First-principles data

The (100) surface of CuPtRhNb [I-4m2, No. 119] (7.8 Å thick film) was studied in DFT (r2SCAN), where its density of states within about 0.2 eV of the Fermi energy equals 0.986 states/eV per atom.
Within Stillinger-Weber (force field), Zn6Te5Se [I222] (remark: doubtful: it relaxed to a cell whose proportions differ from the given one's by over 8%) is found to have an average volume per atom of 26.2 Å^3/atom.
The (10-11) surface of Zn4Cu2Mg [R-3m, No. 166] (10.8 Å thick film) was studied in r2SCAN+rVV10 (remark: doubtful: the cells may differ in a second way, such as a distortion that only some of them made, so their differences needn't come from the stated change), where its density of states within about 0.2 eV of the Fermi energy equals 0.283 states/eV per atom.
The (100) surface of Al6Ag5 [C2/m, No. 12] (9.3 Å thick film) was studied in hybrid DFT (HSE06), where its calculated band gap equals 0.00 eV.
A neutral Zn-site vacancy (VZn) (site 2 of 3) in Zn5CdO6 [C222, No. 21] (24 atoms per supercell) was studied in r2SCAN0 (remark: doubtful), where its calculated largest eigenvalue gap in the neighborhood of the Fermi level equals 1.840 eV.
A Se dopant on a P site (SeP) in a sheet of CaPS3 (1 out of 6) was studied in N12-SX, where its total spin moment ms of the cell equals 1 μB.
A Hf dopant on a vanadium site (Hf_V) in MoNbV2S8 [Imm2, No. 44] (1 out of 4) was studied in HSEsol, where its total spin moment ms of the cell equals 3.003 μB and its largest single-site spin moment (m_max) equals 1.104 μB.
The (110) surface of Rh2MgSi [Fm-3m, No. 225] (6.3 Å thick film) was studied in MACE-MPA-0 (machine-learned potential), where its surface energy γ equals 1.39 J m-2.
Within hybrid DFT (HSE06), a (0001) film of Mn3Co (about 8 Å thick) is found to have a work function Φ of 4.85 eV.
Within DFT (PBEsol), the (010) surface of Au2Pd2Ca7 [Imm2, No. 44] (7.6 Å thick film) is found to have a density of states within about 0.2 eV of the Fermi energy of 0.755 states/eV per atom.
Within DFT (r2SCAN), a P dopant on an O site (PO) in Cu2OCl2 [Fddd, No. 70] (1 out of 6) is found to have a substitution energy E_sub of 1.64 eV.
Within BEEF-vdW, the (11-20) surface of AlFeCu2O4 [P-3m1, No. 164] (7.0 Å thick film) is found to have a largest single-site spin moment (m_max) of 3.905 μB.